Calculated properties

r2SCAN+rVV10 run on ZrReTe (P4/nmm) finished: theoretical bandgap = 0.00 eV
PBE run on AgS2 (Pnnm) finished: theoretical bandgap = 0.00 eV
r2SCANh run on Li4Cu2Se3 (Immm) finished: theoretical bandgap = 2.12 eV
r²SCAN run on Sc2TcO5 (Cmcm) finished: theoretical bandgap = 1.67 eV
r²SCAN run on antiperovskite Mn3InN finished: theoretical bandgap = 0.00 eV
r²SCAN run on VRhGe (Pnma), NM calculation finished: theoretical bandgap = 0.00 eV
HSE06 run on BeGe(BO3)2 (R-3) finished: theoretical bandgap = 6.23 eV
r²SCAN run on NaLuO2 (C2/c) finished: theoretical bandgap = 4.48 eV